Formula & Functional & Result \\
\hline
+7.5%-strained copper (111) surface with adsorbed O atoms & HSE06 (VASP) & adsorption energy of atomic oxygen at 1/4 monolayer coverage -1.27 eV; differential adsorption energy of oxygen on going from 1/4 to 1/2 monolayer -0.38 eV; work-function change Δφ at 1/4 monolayer 0.78 eV \\
oxygen on a monolayer of Sc on Sc on Zr(0001) & BEEF-vdW (VASP, free layers: 3, k points: 12, layers: 6) & adsorption energy of atomic oxygen at 1/4 monolayer coverage -6.12 eV; differential adsorption energy of oxygen on going from 1/4 to 1/2 monolayer -6.10 eV \\
+3%-strained rhodium (111) surface with adsorbed O atoms & HSE06 (our DFT code, free layers: 3, k points: 12, layers: 6, vacuum ang: 18) & adsorption energy of atomic oxygen at 1/4 monolayer coverage -1.96 eV; work-function change Δφ at 1/4 monolayer 0.61 eV \\
+3%-strained iron (110) surface with adsorbed O atoms & the mean of r2SCAN and BEEF-vdW & adsorption energy of atomic oxygen at 1/4 monolayer coverage -3.45 eV; differential adsorption energy of oxygen on going from 1/4 to 1/2 monolayer -2.43 eV; oxygen adsorption energy for the coverage step from 1/2 to 1 ML -1.47 eV; work-function change Δφ at 1/4 monolayer 0.58 eV; perpendicular O vibrational frequency at 1/4 ML 461 cm⁻¹; E(swapped) − E(unswapped) for the top two layers under oxygen 0.00 eV atom⁻¹ \\
O* on the Cu(111)-supported Ir monolayer with +6% applied strain & BEEF-vdW (VASP, free layers: 3, k points: 12, layers: 6, spin orbit: False) & adsorption energy of atomic oxygen at 1/4 monolayer coverage -1.95 eV; perpendicular O vibrational frequency at 1/4 ML 513 cm⁻¹ \\
+3%-strained Ti/Pt/Pd(111) surface (one Ti layer) with adsorbed oxygen & RPA (VASP, free layers: 2, k points: 12, layers: 4) & adsorption energy of atomic oxygen at 1/4 monolayer coverage -6.26 eV \\
atomic oxygen on the Pd(111) surface & r2SCAN (VASP, four layers) & adsorption energy of atomic oxygen at 1/4 monolayer coverage -1.59 eV; work-function change Δφ at 1/4 monolayer 0.50 eV \\
+2%-strained Ir/Ru/Rh(111) surface (one Ir layer) with adsorbed oxygen & the mean of r2SCAN and BEEF-vdW & adsorption energy of atomic oxygen at 1/4 monolayer coverage -1.54 eV; work-function change Δφ at 1/4 monolayer 0.16 eV; E(swapped) − E(unswapped) for the top two layers under oxygen -0.33 eV atom⁻¹ \\
O/Al(1 ML)/Nb(110) & the mean of r2SCAN and BEEF-vdW & adsorption energy of atomic oxygen at 1/4 monolayer coverage -4.33 eV; perpendicular O vibrational frequency at 1/4 ML 345 cm⁻¹; E(swapped) − E(unswapped) for the top two layers under oxygen 0.28 eV atom⁻¹ \\
oxygen on a monolayer of Re on Ru on Re(0001) at -1% strain & r2SCAN (our DFT code, free layers: 2, k points: 12, layers: 4) & adsorption energy of atomic oxygen at 1/4 monolayer coverage -3.74 eV; perpendicular O vibrational frequency at 1/4 ML 541 cm⁻¹ \\
O* on the Ir(111)-supported Ru monolayer with +8% applied strain & RPA (VASP) & adsorption energy of atomic oxygen at 1/4 monolayer coverage -3.00 eV; differential adsorption energy of oxygen on going from 1/4 to 1/2 monolayer -2.45 eV \\
O/Co(1 ML)/Ru(0001) & r2SCAN (VASP, four layers) & adsorption energy of atomic oxygen at 1/4 monolayer coverage -3.21 eV; perpendicular O vibrational frequency at 1/4 ML 459 cm⁻¹ \\
-2%-strained aluminum (111) surface with adsorbed O atoms & r2SCAN (VASP, four layers) & adsorption energy of atomic oxygen at 1/4 monolayer coverage -4.53 eV; work-function change Δφ at 1/4 monolayer -0.15 eV \\
O* on the Co(0001)-supported Ni monolayer with +3% applied strain & the mean of r2SCAN and BEEF-vdW & adsorption energy of atomic oxygen at 1/4 monolayer coverage -2.26 eV; differential adsorption energy of oxygen on going from 1/4 to 1/2 monolayer -1.48 eV; E(swapped) − E(unswapped) for the top two layers under oxygen -0.10 eV atom⁻¹ \\
+2%-strained yttrium (0001) surface with adsorbed O atoms & RPA (VASP, free layers: 2, layers: 4) & adsorption energy of atomic oxygen at 1/4 monolayer coverage -6.61 eV \\
O/Ni/Cu/Ni(111) at +4.8% strain & the mean of r2SCAN and BEEF-vdW & adsorption energy of atomic oxygen at 1/4 monolayer coverage -2.82 eV; differential adsorption energy of oxygen on going from 1/4 to 1/2 monolayer -1.96 eV; oxygen adsorption energy for the coverage step from 1/2 to 1 ML -0.46 eV; work-function change Δφ at 1/4 monolayer 0.71 eV; perpendicular O vibrational frequency at 1/4 ML 455 cm⁻¹; E(swapped) − E(unswapped) for the top two layers under oxygen 0.38 eV atom⁻¹ \\
O* on the Pd(111)-supported Ru monolayer with -2% applied strain & the mean of r2SCAN and BEEF-vdW & adsorption energy of atomic oxygen at 1/4 monolayer coverage -3.06 eV; differential adsorption energy of oxygen on going from 1/4 to 1/2 monolayer -2.69 eV; oxygen adsorption energy for the coverage step from 1/2 to 1 ML -2.01 eV; E(swapped) − E(unswapped) for the top two layers under oxygen 0.52 eV atom⁻¹ \\
+1.5%-strained cobalt (0001) surface with adsorbed O atoms & the mean of r2SCAN and BEEF-vdW & adsorption energy of atomic oxygen at 1/4 monolayer coverage -2.66 eV; work-function change Δφ at 1/4 monolayer 0.64 eV; E(swapped) − E(unswapped) for the top two layers under oxygen 0.00 eV atom⁻¹ \\
O/Tc(1 ML)/Re(0001) & the mean of r2SCAN and BEEF-vdW & adsorption energy of atomic oxygen at 1/4 monolayer coverage -3.70 eV; work-function change Δφ at 1/4 monolayer 0.32 eV; E(swapped) − E(unswapped) for the top two layers under oxygen 0.20 eV atom⁻¹ \\
O on the Pd(111)-supported Ir monolayer with an interlayer of Pt & r2SCAN (VASP, free layers: 2, k points: 16, layers: 4) & adsorption energy of atomic oxygen at 1/4 monolayer coverage -2.28 eV \\
-1.3%-strained iridium (111) surface with adsorbed O atoms & BEEF-vdW (VASP, free layers: 2, k points: 12, layers: 6, spin orbit: False) & adsorption energy of atomic oxygen at 1/4 monolayer coverage -1.56 eV; perpendicular O vibrational frequency at 1/4 ML 493 cm⁻¹ \\
-4%-strained silver (111) surface with adsorbed O atoms & BEEF-vdW (Quantum ESPRESSO, free layers: 2, k points: 12, layers: 4) & adsorption energy of atomic oxygen at 1/4 monolayer coverage -0.09 eV; work-function change Δφ at 1/4 monolayer 1.71 eV \\
O on the Os(0001)-supported Ir monolayer with an interlayer of Pd & the mean of r2SCAN and BEEF-vdW & adsorption energy of atomic oxygen at 1/4 monolayer coverage -2.10 eV; E(swapped) − E(unswapped) for the top two layers under oxygen -0.17 eV atom⁻¹ \\
O/Nb(1 ML)/W(110) & PET-MAD (a learned potential) & adsorption energy of atomic oxygen at 1/4 monolayer coverage -5.45 eV; differential adsorption energy of oxygen on going from 1/4 to 1/2 monolayer -5.24 eV; oxygen adsorption energy for the coverage step from 1/2 to 1 ML -4.69 eV; perpendicular O vibrational frequency at 1/4 ML 499 cm⁻¹ \\